DFT results

* Zn2PdRu [Fm-3m]: SCAN formation energy from the elements -0.19 eV/atom
* IrTi3 [Fm-3m]: r²SCAN-L (remark: doubtful: the cells may be in different spin or electronic states, so their differences needn't come from the stated change) formation energy from the elements -0.51 eV/atom
* Al2MgSe4 [P-42m]: DFT-PBEsol formation energy from the elements -0.93 eV/atom
* AuTi4SiN2 [P-6m2]: DFT-HSE06 formation energy from the elements -1.24 eV/atom